{"formula": "K2Li2SnTe4", "sg": "C222", "xc": "GGA-PBEsol", "bulk modulus [GPa]": 12}
{"formula": "Sc2Co3Ir", "sg": "#166", "xc": "HSE06", "bulk modulus [GPa]": 193}